Simulation summary

r²SCAN predicts that an O atom (bonded to 2 In and 2 Zn; to 3 In without the defect; 2.61 Å from the defect) at an O vacancy with one H 2.3 Å away (charge -1; as H on metal; the missing O was bonded to 3 In and 1 Ga; the metals nearest to the vacant site are In at 1.9 Å, In at 1.9 Å, Ga at 2.1 Å, In at 2.6 Å and Ga at 3.6 Å) in amorphous InGaZnO4 (remark: not checked against measurements; a learned potential made the glass; it may ionize in a larger cell; metals trap two of the electrons, and in HSE06 such forms are almost never as stable as charge +1; without the cell's charged background, about 0.2 eV higher per unit of positive charge; with the core hole its sign may differ) has an initial-state ΔBE(O 1s) vs. the O mean in the defect-free film of -0.32 eV and an initial-state contribution to the O 1s binding energy shift, referenced to the same atom with no defect present of -0.04 eV.
r²SCAN gives an O atom (bonded to 1 Ga and 3 Zn; 2.97 Å from the defect) at interstitial H (charge -1; as H on metal; nearest metals Zn at 1.6 Å, Zn at 1.8 Å, Ga at 2.8 Å, Zn at 2.9 Å and Zn at 2.9 Å) in amorphous gallium zinc oxide with an atomic Ga:Zn ratio of 1:1 (remark: not checked against measurements; a learned potential made the glass; usually not the lowest form at this charge; without the cell's charged background, about 0.2 eV higher per unit of positive charge; with the core hole its sign may differ) an initial-state ΔBE(O 1s) vs. the O mean in the defect-free film of -0.09 eV and an initial-state contribution to the O 1s binding energy shift, referenced to the same atom with no defect present of -0.38 eV.
r²SCAN predicts that an O atom (bonded to 4 Zn; 3.49 Å from the defect) at an O vacancy holding one H (charge -1; as H on metal; the missing O was bonded to 1 In and 2 Zn; nearest metals Zn at 1.6 Å, Zn at 1.8 Å, In at 1.8 Å, Zn at 2.8 Å and In at 2.9 Å) in non-crystalline In–Ga–Zn oxide with [In]:[Ga]:[Zn] = 1:1:4 (remark: not checked against measurements; a learned potential made the glass; metals trap two of the electrons, and in HSE06 such forms are almost never as stable as charge +1; without the cell's charged background, about 0.2 eV higher per unit of positive charge; with the core hole its sign may differ) has an initial-state ΔBE(O 1s) vs. the O mean in the defect-free film of 0.51 eV and an initial-state contribution to the O 1s binding energy shift, referenced to the same atom with no defect present of -0.12 eV.
r²SCAN predicts that an O atom (bonded to 3 Ga; 2.75 Å from the defect) (the higher in shift of 2 such) at interstitial H (charge -1; as H on metal; nearest metals Ga at 1.7 Å, Zn at 1.8 Å, Ga at 2.8 Å, Ga at 3.0 Å and Ga at 3.1 Å) in non-crystalline In–Ga–Zn oxide with [In]:[Ga]:[Zn] = 1:4:1 (remark: not checked against measurements; a learned potential made the glass; usually not the lowest form at this charge; without the cell's charged background, about 0.2 eV higher per unit of positive charge; with the core hole its sign may differ) has an initial-state ΔBE(O 1s) vs. the O mean in the defect-free film of -0.20 eV and an initial-state contribution to the O 1s binding energy shift, referenced to the same atom with no defect present of -0.06 eV.
r²SCAN gives an O atom (bonded to 1 In and 3 Ga; 2.67 Å from the defect) at an O vacancy (charge 0; the missing O was bonded to 1 In and 3 Ga; nearest metals Ga at 1.4 Å, In at 2.0 Å, Ga at 2.3 Å, Ga at 2.6 Å and Ga at 3.5 Å) in amorphous In-Ga-Zn oxide (In:Ga:Zn = 1:2:1) (remark: not checked against measurements; a learned potential made the glass; with the core hole its sign may differ) an initial-state ΔBE(O 1s) vs. the O mean in the defect-free film of 0.58 eV and an initial-state contribution to the O 1s binding energy shift, referenced to the same atom with no defect present of 0.18 eV.
r²SCAN gives an O atom (bonded to 3 Ga; 2.63 Å from the defect) at an O vacancy holding two H (charge +2; as one H on metal and a hydroxyl; the missing O was bonded to 3 Ga; nearest metals Ga at 1.6 Å, Ga at 2.6 Å, Ga at 3.0 Å, Ga at 3.3 Å and Ga at 3.3 Å) in amorphous Ga-Zn oxide (Ga:Zn = 5:1) (remark: not checked against measurements; a learned potential made the glass; without the cell's charged background, about 0.2 eV higher per unit of positive charge; with the core hole its sign may differ) an initial-state ΔBE(O 1s) vs. the O mean in the defect-free film of 0.01 eV and an initial-state contribution to the O 1s binding energy shift, referenced to the same atom with no defect present of 0.47 eV.
r²SCAN predicts that an O atom (bonded to 1 In and 3 Zn; 2.66 Å from the defect) at an O vacancy (charge +2; the missing O was bonded to 2 In and 1 Zn; nearest metals In at 1.7 Å, In at 2.4 Å, Zn at 2.8 Å, Ga at 3.1 Å and Zn at 3.5 Å) in amorphous In-Ga-Zn oxide (In:Ga:Zn = 2:1:2) (remark: not checked against measurements; a learned potential made the glass; without the cell's charged background, about 0.2 eV higher per unit of positive charge; with the core hole its sign may differ) has an initial-state ΔBE(O 1s) vs. the O mean in the defect-free film of 0.36 eV and an initial-state contribution to the O 1s binding energy shift, referenced to the same atom with no defect present of 0.44 eV.
r²SCAN gives an O atom (bonded to 2 In and 2 Zn; 2.54 Å from the defect) at interstitial H (charge -1; as H on metal; nearest metals In at 1.9 Å, In at 2.5 Å, In at 2.5 Å, Zn at 2.5 Å and Ga at 2.7 Å) in non-crystalline In–Ga–Zn oxide with [In]:[Ga]:[Zn] = 2:1:3 (remark: not checked against measurements; a learned potential made the glass; usually not the lowest form at this charge; without the cell's charged background, about 0.2 eV higher per unit of positive charge; with the core hole its sign may differ) an initial-state ΔBE(O 1s) vs. the O mean in the defect-free film of -0.09 eV and an initial-state contribution to the O 1s binding energy shift, referenced to the same atom with no defect present of -0.46 eV.
r²SCAN gives an O atom (bonded to 4 In; to 3 In without the defect; 3.50 Å from the defect) at interstitial H (charge -1; as a hydroxyl; nearest metals In at 2.5 Å, In at 2.7 Å, In at 2.8 Å, In at 2.9 Å and In at 2.9 Å) in In2O3 (amorphous) (remark: not checked against measurements; a learned potential made the glass; it may ionize in a larger cell; metals trap two of the electrons, and in HSE06 such forms are almost never as stable as charge +1; includes a lasting rearrangement of the glass; without the cell's charged background, about 0.2 eV higher per unit of positive charge; with the core hole its sign may differ) an initial-state ΔBE(O 1s) vs. the O mean in the defect-free film of -0.03 eV and an initial-state contribution to the O 1s binding energy shift, referenced to the same atom with no defect present of -0.07 eV.
r²SCAN predicts that an O atom (bonded to 3 In and 1 Ga; 3.58 Å from the defect) at interstitial H (charge +1; as a hydroxyl; nearest metals In at 2.6 Å, Zn at 2.7 Å, In at 2.8 Å, In at 2.8 Å and Ga at 2.9 Å) in amorphous In-Ga-Zn oxide (In:Ga:Zn = 5:1:6) (remark: not checked against measurements; a learned potential made the glass; without the cell's charged background, about 0.2 eV higher per unit of positive charge; with the core hole its sign may differ) has an initial-state ΔBE(O 1s) vs. the O mean in the defect-free film of 0.47 eV and an initial-state contribution to the O 1s binding energy shift, referenced to the same atom with no defect present of -0.04 eV.
r²SCAN predicts that an O vacancy holding one H (charge +1) in amorphous indium gallium oxide with an atomic In:Ga ratio of 1:5 (remark: not checked against measurements; a learned potential made the glass; without the cell's charged background, about 0.2 eV higher per unit of positive charge; with the core hole its sign may differ; some sites aren't minima in HSE06; some sites include a lasting rearrangement of the glass) has an initial-state O 1s core-level shift (CLS) in binding energy versus the same atoms in the pristine host, averaged first over O within a 4 Å radius of the defect and then over 24 defect sites of 0.14 eV, an initial-state O 1s core-level shift (CLS) in binding energy, averaged over O within a 4 Å radius of the defect versus the same atoms in the pristine host, lowest among 24 defect sites of -0.07 eV and a maximum over 24 defect sites of the mean initial-state O 1s core-level binding-energy shift of O atoms within 4 Å of the defect, relative to the same atoms without the defect of 0.33 eV.
r²SCAN gives an O atom (bonded to 4 Zn; 2.72 Å from the defect) at interstitial H (charge -1; as H on metal; nearest metals Zn at 1.7 Å, Zn at 1.7 Å, Zn at 2.6 Å, Zn at 2.7 Å and Zn at 2.9 Å) in amorphous In-Zn oxide (In:Zn = 1:2) (remark: not checked against measurements; a learned potential made the glass; usually not the lowest form at this charge; includes a lasting rearrangement of the glass; without the cell's charged background, about 0.2 eV higher per unit of positive charge; with the core hole its sign may differ) an initial-state ΔBE(O 1s) vs. the O mean in the defect-free film of -0.14 eV and an initial-state contribution to the O 1s binding energy shift, referenced to the same atom with no defect present of 0.00 eV.
r²SCAN gives an O atom (bonded to 1 In and 2 Ga; 3.84 Å from the defect) at an O vacancy (charge 0; the missing O was bonded to 3 In; nearest metals In at 1.4 Å, In at 2.1 Å, In at 2.2 Å, Ga at 3.1 Å and Zn at 3.3 Å) in non-crystalline In–Ga–Zn oxide with [In]:[Ga]:[Zn] = 2:3:1 (remark: not checked against measurements; a learned potential made the glass; with the core hole its sign may differ) an initial-state ΔBE(O 1s) vs. the O mean in the defect-free film of 0.33 eV and an initial-state contribution to the O 1s binding energy shift, referenced to the same atom with no defect present of 0.07 eV.
r²SCAN predicts that an O atom (bonded to 2 In and 1 Ga; to 3 In and 1 Ga without the defect; 2.47 Å from the defect) at interstitial H (charge +1; as a hydroxyl; nearest metals In at 2.5 Å, In at 2.6 Å, In at 2.8 Å, Ga at 2.9 Å and In at 3.0 Å) in amorphous indium gallium oxide with an atomic In:Ga ratio of 2:1 (remark: not checked against measurements; a learned potential made the glass; includes a lasting rearrangement of the glass; without the cell's charged background, about 0.2 eV higher per unit of positive charge; with the core hole its sign may differ) has an initial-state ΔBE(O 1s) vs. the O mean in the defect-free film of 0.43 eV and an initial-state contribution to the O 1s binding energy shift, referenced to the same atom with no defect present of 0.32 eV.
r²SCAN predicts that an O atom (bonded to 4 In; 2.98 Å from the defect) at interstitial H (charge +1; as a hydroxyl; nearest metals In at 2.5 Å, In at 2.6 Å, Zn at 2.7 Å, In at 2.8 Å and Zn at 2.9 Å) in amorphous indium zinc oxide with an atomic In:Zn ratio of 2:1 (remark: not checked against measurements; a learned potential made the glass; without the cell's charged background, about 0.2 eV higher per unit of positive charge; with the core hole its sign may differ) has an initial-state ΔBE(O 1s) vs. the O mean in the defect-free film of 0.43 eV and an initial-state contribution to the O 1s binding energy shift, referenced to the same atom with no defect present of 0.13 eV.
r²SCAN predicts that an O atom (bonded to 3 In and 1 Ga; 3.74 Å from the defect) at interstitial H (charge +1; as a hydroxyl; nearest metals Ga at 2.3 Å, In at 2.7 Å, Ga at 3.1 Å, In at 3.3 Å and Ga at 3.3 Å) in amorphous indium gallium oxide with an atomic In:Ga ratio of 1:2 (remark: not checked against measurements; a learned potential made the glass; without the cell's charged background, about 0.2 eV higher per unit of positive charge; with the core hole its sign may differ) has an initial-state ΔBE(O 1s) vs. the O mean in the defect-free film of 0.28 eV and an initial-state contribution to the O 1s binding energy shift, referenced to the same atom with no defect present of 0.28 eV.